Calculated properties

r2SCAN+rVV10 predicts that GaGeNa (#129) has a K0 of 40 GPa.
r2SCAN+rVV10 gives Bi₃Cu₉Sn₈ (#166) a K0 of 84 GPa.